Simulation summary

Formula, Space group, System, Method, Remark, Result
tetragonal WCoAl2, P4/mmm, -, DFT-r2SCAN, -, density of states within about 0.2 eV of the Fermi energy 0.498 states/eV per atom; mean carrier speed at the Fermi energy 4.430 10⁵ m/s
hexagonal GaAlNSb, P-6m2, -, RPBE, doubtful, density of states within about 0.2 eV of the Fermi energy 0.212 states/eV per atom
rhombohedral WCu, R-3m, -0.75% (0001) biaxial strain, DFT-PBE, -, density of states within about 0.2 eV of the Fermi energy 0.593 states/eV per atom; mean carrier speed at the Fermi energy 6.004 10⁵ m/s
orthorhombic LaIn2, Imma, -, PW91, -, density of states within about 0.2 eV of the Fermi energy 0.771 states/eV per atom